Simulation summary

crystal	system	method	remark	result
Si(100)-(2×1), with one H on each dimer atom	cell's unreacted Si-H bonds (7, held in place) around the step Si-H* + HfCl4 → Si-HfCl3* + HCl, 1.2 nm² cell	PBEsol Born charges	not checked against measurements; rough, from few k-points	summed IR stretch intensity (before the step, E ⊥ surface) 95 km/mol
hydroxylated (101) face of α-cristobalite SiO2 with 4.9 OH nm⁻² present as single silanols	cell's unreacted O-H bonds (4, held in place) around the step O-H* + HfCp(NMe2)3 → O-Hf(C5H5)(NMe2)2* + HNMe2, cell covering 1.6 square nanometres	PBEsol Born charges	not checked against measurements; rough, from few k-points	summed IR stretch intensity (before the step, E ⊥ surface) 24 km/mol
Ge(100)-(2×1) with 0.5 ML OH and 0.5 ML H (one of each on every dimer, OH all on one side of the row)	cell's unreacted Ge-H bonds (1, held in place) around the step O-H* + HfCl4 → O-HfCl3* + HCl, cell covering 1.3 square nanometres	PBEsol Born charges	not checked against measurements; the product may have lower forms; rough, from few k-points	combined infrared band strength of their stretches following the step, for polarisation normal to the surface 13 km/mol